Computed values

[r²SCAN] Ba2Pt8Ge [Amm2]: interband ε2 averaged over 800–2500 nm = 41
[r²SCAN] tetragonal BaCa3Mg4 [P4/mmm, no. 123]: interband ε2 averaged over 800–2500 nm = 21
[r²SCAN] monoclinic Ti2Ta2C3 [C2/m, no. 12]: interband ε2 averaged over 800–2500 nm = 31
[r²SCAN] monoclinic Y2W2Si2C [C2/m, no. 12]: interband ε2 averaged over 800–2500 nm = 28
[r²SCAN] tetragonal YCoGa6 [P4/mmm, no. 123]: interband ε2 averaged over 800–2500 nm = 33
[r²SCAN] tetragonal BaMgTl [P4/nmm, no. 129]: interband ε2 averaged over 800–2500 nm = 20
[r²SCAN] hexagonal Ti4AlC2Se [P-6m2, no. 187]: interband ε2 averaged over 800–2500 nm = 34
[r²SCAN] hexagonal Y4ZnN2S [P-6m2, no. 187]: interband ε2 averaged over 800–2500 nm = 21
[r²SCAN] rhombohedral ScHf4S8 [R-3m, no. 166]: interband ε2 averaged over 800–2500 nm = 4.1
[r²SCAN] orthorhombic Hf6Ru5Ir [Immm, no. 71]: interband ε2 averaged over 800–2500 nm = 28
[r²SCAN] monoclinic Sr3In2Si4 [C2/m, no. 12]: interband ε2 averaged over 800–2500 nm = 12
[r²SCAN] tetragonal SrAu5Si2Bi [P4/mmm, no. 123]: interband ε2 averaged over 800–2500 nm = 19